{"compound": "TiN", "space_group": "Fm-3m", "system": "dissolved Sn, rich limits set by the pure elements or spontaneous vacancies, ignoring other compounds", "method": "optB86b-vdW on r2SCAN geometries", "remark": "the same calculation in r2SCAN missed its lab check", "equilibrium Ea for N-vacancy-assisted diffusion from the ground-state site, Ti-rich [eV]": 5.18, "equilibrium Ea for N-vacancy-assisted diffusion from the ground-state site, N-rich [eV]": 12.73}